PBE+D3(BJ) run on AlB7N8 [Amm2] (remark: doubtful) finished: hole mass (harmonic mean over directions) = 1.130 m_e